Simulation summary

monoclinic In₂Mg₂O₅ (space group C2/m, No. 12); PBE; ΔHf -2.00 eV per atom